Computed values

orthorhombic Hf₃Zr₃CN₅ [Pmm2, orthorhombic] by optB88-vdW -> density of states within about 0.4 eV of the Fermi energy 0.273 states/eV per atom
Ti2ZnN [P63/mmc] by DFT-LDA -> density of states within about 0.4 eV of the Fermi energy 0.559 states/eV per atom
monoclinic Sr₂N₂I [C2/c, monoclinic], substitutional phosphorus impurity at the nitrogen site (P_N), 1/12 substitution by r2SCAN-L -> density of states within about 0.4 eV of the Fermi energy 0.425 states/eV per atom
Zr2Co [I4/mcm] by r2SCAN meta-GGA -> density of states within about 0.4 eV of the Fermi energy 1.030 states/eV per atom